Calculated properties

gaseous GeCl2(OMe2), name: dichloro(dimethyl ether)germanium | binary-encounter-Bethe (BEB) theory on G0W0 levels//ωB97X-D3(BJ) (remark: not checked against measurements) | ⟨σ_ion v⟩ for Maxwellian electrons at kT_e = 2 eV: 5.1e-16 m³/s | ⟨σ_ion v⟩ for Maxwellian electrons at kT_e = 3 eV: 4.2e-15 m³/s | ⟨σ_ion v⟩ for Maxwellian electrons at kT_e = 5 eV: 2.7e-14 m³/s | ⟨σ_ion v⟩ for Maxwellian electrons at kT_e = 10 eV: 1.3e-13 m³/s